{"compound": "orthorhombic tantalum iron boride TaFeB3", "space_group": "Cmcm, no. 63", "method": "r2SCAN", "K0 [GPa]": 269}
{"compound": "trigonal LiGaGe2Si5As2", "space_group": "P3m1, no. 156", "method": "r²SCAN+rVV10", "K0 [GPa]": 64}
{"compound": "rhombohedral Y2Si7O2", "space_group": "R-3m, no. 166", "method": "PBEsol", "K0 [GPa]": 99}
{"compound": "HfMnFe4", "space_group": "F-43m", "method": "r2SCAN", "K0 [GPa]": 136}
{"compound": "cubic titanium tantalum nitride Ti3TaN4", "space_group": "Pm-3m, no. 221", "method": "PBEsol", "K0 [GPa]": 318}
{"compound": "orthorhombic potassium zinc telluride K2ZnTe2", "space_group": "Ibam, no. 72", "method": "r²SCAN+rVV10", "K0 [GPa]": 21}
{"compound": "cubic Ba2Si3O6(TeO3)2", "space_group": "P2_13, no. 198", "method": "r2SCAN", "K0 [GPa]": 79}
{"compound": "monoclinic sodium silver aluminum oxide NaAgAl2O4", "space_group": "P2_1, no. 4", "method": "r²SCAN+rVV10", "K0 [GPa]": 105}
{"compound": "monoclinic Ba2La2Nd2Mg3HfTa2O18", "space_group": "P2_1/c, no. 14", "method": "r2SCAN", "K0 [GPa]": 142}
{"compound": "tetragonal Hf-Co-Sn-Bi compound Hf2Co2SnBi", "space_group": "P-4m2, no. 115", "method": "r2SCAN", "K0 [GPa]": 133}
{"compound": "orthorhombic barium gallium silicide BaGa2Si4", "space_group": "Cmc2_1, no. 36", "method": "r2SCAN", "K0 [GPa]": 72}
{"compound": "rhombohedral ordered In0.5Ga1.5O3", "space_group": "R-3, no. 148", "method": "r2SCAN", "K0 [GPa]": 216}
{"compound": "K7Ba5Cu7O12", "space_group": "C2/m", "method": "r²SCAN+U", "K0 [GPa]": 48}
{"compound": "VWO5", "space_group": "Pmn21", "method": "r²SCAN+U", "K0 [GPa]": 130}
{"compound": "orthorhombic zinc cyanamide", "space_group": "Cmc2_1, no. 36", "method": "r2SCAN", "K0 [GPa]": 83}
{"compound": "monoclinic Pt2IrTeSe5", "space_group": "Pm, no. 6", "method": "r2SCAN", "K0 [GPa]": 55}
{"compound": "monoclinic titanium dioxide", "space_group": "C2/m, no. 12", "method": "r2SCAN", "K0 [GPa]": 139, "lab value": "TiO2 (rutile, P42/mnm): bulk modulus = 215 GPa"}
{"compound": "Li2CaTiO4", "space_group": "I-42m", "method": "r2SCAN", "K0 [GPa]": 86}
{"compound": "BaSr3Zn4Sn19", "space_group": "R3c", "method": "r²SCAN+rVV10", "K0 [GPa]": 38}
{"compound": "orthorhombic Ba2Hf2Si3O12", "space_group": "P2_12_12_1, no. 19", "method": "r2SCAN", "K0 [GPa]": 76}
{"compound": "cubic V3Co2PN", "space_group": "Fd-3m, no. 227", "method": "PBEsol", "K0 [GPa]": 291}
{"compound": "monoclinic titanium vanadium carbide Ti2V4C5", "space_group": "C2/m, no. 12", "method": "r2SCAN", "K0 [GPa]": 239}
{"compound": "rhombohedral calcium mercury oxide CaHgO2", "space_group": "R-3m, no. 166", "method": "r2SCAN", "K0 [GPa]": 77}
{"compound": "LiHf2Co2CuSn2", "space_group": "R3m", "method": "r2SCAN", "K0 [GPa]": 146}